| Crystal | Space group | System | Method | Remark | Result |
|---|---|---|---|---|---|
| Zr4TiZn (100) surface | Cmmm | slab thickness = 10.8 Å | r2SCAN | - | density of states N(E) averaged over approximately EF ± 0.2 eV 1.406 states/eV per atom |
| CoPtNi2 (100) surface | I4/mmm | slab thickness = 5.4 Å | optB88-vdW | doubtful: it includes the strain energy of another functional's geometry | surface energy γ 2.5 J/m² |
| Nb2RhAu2 (010) surface | Immm | slab thickness = 8.0 Å | r2SCAN | - | surface energy γ 2.2 J/m² |
| NbWRuCo5 | Pmm2 | - | WC | - | density of states N(E) averaged over approximately EF ± 0.4 eV 0.965 states/eV per atom |
| Nb4IrRhAl6 | P-3m1 | - | PET-OMat-S (machine-learned potential) | - | modulus of rigidity (Hill average) 95.92 GPa; Hill-averaged Young's modulus 238.7 GPa; maximum zone-centre phonon frequency ω_max of the modelled cell 506.2 cm-1; mixing energy relative to Nb2IrAl3 and Nb2RhAl3 in the P63/mmc structure 0.604 meV per atom; Poisson's ratio (Voigt–Reuss–Hill average) 0.244; longitudinal acoustic velocity (polycrystalline average) 6.234 km/s |
| CsSrF3 | P4/mbm | - | r2SCAN | - | a-axis lattice constant 6.691 Å; lattice parameter c 4.793 Å |
| magnesium acetylide (110) surface | P42/mnm | slab thickness = 8.3 Å | HISS | - | calculated minimum direct band gap 4.618 eV |
| PdGaAl (100) surface | I4mm | slab thickness = 8.3 Å | HISS | - | calculated electronic band gap 0.0 eV |
| Tl5F3Br2 (010) surface | C2/m | slab thickness = 8.6 Å | HSE06 | - | calculated electronic band gap 3.7 eV |
| Nb2VPd9 | P4/mmm | neutral B interstitial, 24-atom cell, chemical potentials of the pure elements | PET-OMat-S (machine-learned potential) | - | formation energy E_f 0.9 eV |
| TiRh5 (100) surface | Cmmm | slab thickness = 7.6 Å | vdW-DF3-opt1 | - | calculated electronic band gap 0.0 eV |
| Au5Cu (110) surface | P4/mmm | slab thickness = 6.1 Å | HISS | - | calculated electronic band gap 0.0 eV |
| Ti6PdAu | Pm-3 | In substituting for Pd, 1 in 4 | MACE-MPA-0 (machine-learned potential) | - | energy of substitution 1.0 eV |
| Pb2CdS3 (001) surface | Cmcm | slab thickness = 5.8 Å | HSE06 | - | VBM depth below vacuum 5.0 eV |
| Cd2HgO3 (11-20) surface | R-3m | slab thickness = 6.8 Å | vdW-DF2 | - | VBM depth below vacuum 5.2 eV |
| rubidium silver bismuth chloride (100) surface | I4/m | slab thickness = 14.6 Å | LDA | doubtful: it includes the strain energy of another functional's geometry | surface energy γ 0.3 J/m² |
| ordered Sc2Se1.5Te1.25S0.25 | Pm | - | rev-vdW-DF2 | - | hole effective mass mh* harmonically averaged over directions 0.328 m_e; mixing energy relative to Sc4Se3Te3 and Sc4Se3S3 in the R-3m structure 5.658 meV per atom |
| Sc4GeO8 | C2/m | - | rigid-ion Morse (force field) | without LO-TO splitting | highest optical phonon frequency at Γ 888 cm-1 |
| LiCl2 | P-1 | (100) surface, 14.0 Å film | BLYP+D3 | - | VBM depth below vacuum 6.7 eV |
| LiBeAs | P63mc | - | r2SCAN | - | electron effective mass m* 0.39 m_e |
| Co8BC3 | C2/m | - | HSE06 | - | total magnetic moment per atom 0.7 μB per atom |
| Ag4Al (110) surface | I4/m | slab thickness = 9.0 Å | r2SCAN | doubtful | density of states N(E) averaged over approximately EF ± 0.2 eV 0.299 states/eV per atom |
| fluorite-type PtIn2 | - | W replacing In, site fraction 1/16 | r2SCAN | - | a-axis lattice constant 6.385 Å; average bond length at the dopant site (4 nearest neighbors) 2.572 Å; change in average atomic volume -0.870 % |
| HfCrCo | Amm2 | Mn replacing Co (next to 2 Co, 4 Cr and 6 Hf), site fraction 1/12 | LDA | - | density of states N(E) averaged over approximately EF ± 0.4 eV 1.134 states/eV per atom |
| CaAu4Al8Si | P4mm | Pt replacing Au (site 4 of 4), site fraction 1/8 | r2SCAN | - | a-axis lattice constant 4.216 Å; lattice parameter c 14.51 Å; average bond length at the dopant site (5 nearest neighbors) 2.495 Å; change in average atomic volume -0.510 % |
| La5Si2Te | Fmmm | neutral La monovacancy (3-fold site), 32-atom cell, chemical potentials of the pure elements | PBEsol+D3(BJ) | doubtful: it includes the strain energy of another functional's geometry | formation energy E_f 2.1 eV |
| gallium antimonide | - | (100) surface slab, ≈14 Å thick, Sb → Bi substitution at the outermost Sb sites | PBEsol | - | work function φ 4.2 eV |
| UHg2 (10-10) surface | P6/mmm | slab thickness = 4.4 Å | WC | - | density of states N(E) averaged over approximately EF ± 0.2 eV 2.326 states/eV per atom; degree of spin polarisation around EF 46.45 %; largest on-site spin moment 2.858 Bohr magnetons |
| Zr5C2N3 (110) surface | I4/mmm | slab thickness = 9.2 Å | MACE-MPA-0 (machine-learned potential) | - | surface energy γ 1.7 J/m² |
| Ru3IrCu2Al6 | P4/mmm | neutral Ir monovacancy, 48-atom cell, chemical potentials of the pure elements | SG4 | doubtful: it includes the strain energy of another functional's geometry | formation energy E_f 1.6 eV |
| FeCo2Al4 | I4/mmm | neutral Co-on-Al antisite defect, 28-site supercell | LDA | - | density of states N(E) averaged over approximately EF ± 0.4 eV 0.639 states/eV per atom; degree of spin polarisation around EF -15.08 %; total spin magnetic moment of the cell 2.325 Bohr magnetons; largest on-site spin moment 1.472 Bohr magnetons |
| Y6SiS5 | C2/m | Bi substituting for Y (site 1 of 2), 1 in 18 | HSE06 | doubtful: it includes the strain energy of another functional's geometry | energy of substitution 3.9 eV |